Crystal, Symmetry, Theory, Remark, Result
Ti₂Ga₃B, Imm2, AM05, -, "near-Fermi-level density of states (DOS, window half-width ≈ 0.4 eV) 0.330 states/eV per atom"
Ag₂SiTe₃, Cmc2₁, AM05, doubtful: it includes the strain energy of another functional's geometry, ΔE_f -0.04 eV/atom